Calculated properties

Ti3In, (10-10) film, about 10 Å thick, with Bi for the outermost In | GGA-PBEsol | average DOS within approximately ±0.2 eV of the Fermi level 1.268 states/eV per atom | spin polarisation near the Fermi level 3.16 % | maximum atom-resolved spin moment 0.583 μB
Ga₆NP₂As₃ [C2, no. 5], neutral arsenic on the phosphorus site (AsP) (site 2 of 2), 36-site supercell, all Δμ = 0 relative to the elemental phases | GGA-PBEsol | E_f 0.35 eV
(101)-oriented MgTi₂Ga₂ surface [P4/mbm, no. 127], 9.2 Å thick | r²SCAN | avg. NN distance r_NN 2.595 angstrom | slab thickness d between the centres of the outermost atoms 8.345 angstrom | minimum nearest-neighbour distance 2.460 angstrom
GaAl₂B₂As₅ [R3m, no. 160] | GGA-PBEsol | min. optical phonon freq. at Γ (imag. as negative) 49.80 cm-1
Nb₂VAu₂ [I4/mmm, no. 139], neutral niobium on the vanadium site (Nb(V)), 25-site supercell, all Δμ = 0 relative to the elemental phases | PET-MAD-S 1.6 (machine-learned potential) | E_f -0.04 eV
Y3PbC [Pm-3m] | HSE | average DOS within approximately ±0.4 eV of the Fermi level 0.390 states/eV per atom
(11-20)-oriented InMnVF₆ surface [P312, no. 149], 8.2 Å thick | r²SCAN | IP 5.27 eV
Au₂Ag₂SnBi [I4mm, no. 107], neutral gold on the bismuth site (AuBi), 30-atom host supercell | r²SCAN | average DOS within approximately ±0.4 eV of the Fermi level 0.339 states/eV per atom